DFT results

With transition-state theory on rev-vdW-DF2//r2SCAN+rVV10, we obtain for the reaction O-H* + Ta(NMe2)5 → O-Ta(NMe2)4* + HNMe2 (Ta(NMe2)5 = pentakis(dimethylamido)tantalum) at a full inhibitor layer of bis(dimethylamino)dimethylsilane (bound by SiMe2(NMe2)2 + H* → SiC4H12N* + C2H7N; 2.1 per nm²) on amorphous SiO2 with 4.1 OH/nm² (A = 1.45 nm², P = 10 Pa) (remark: not checked against measurements; an unconfirmed saddle; one patch of a glass that a learned potential made; the slab has a lower form; with estimated vibrations) a log10 of the net rate per site in s⁻¹ at 150 °C, ignoring competing reactions of -15.8, a log10 of the net rate per site in s⁻¹ at 250 °C, ignoring competing reactions of -13.9 and a log10 of the net rate per site in s⁻¹ at 350 °C, ignoring competing reactions of -12.6.